DFT results

Compound & System & Functional & Remark & Dissociation energy into the defect plus a free CH$_{3}$ radical (positive if bound), charge 0 conserved [eV] & Binding energy (positive if bound) relative to a free CH$_{3}$ radical, Fermi level at the VBM of Si [eV] & Binding energy (positive if bound) relative to a free CH$_{3}$ radical, Fermi level at mid-gap of Si [eV] & CH$_{3}$ binding energy vs. the free radical, positive when bound, E$_{F}$ at the Si CBM [eV] \\
\hline
Si dangling bond (backed by two O and one Si) with added CH3 near the interface of SiO2 on Si(110) & 1.4 Å into the amorphous SiO2 from interface 1 & r2SCAN meta-GGA & one site in one model; the site was built around H, so may be tight; a lower structure may be missing; not checked against measurements & 3.20 & 2.91 & 3.20 & 3.20 \\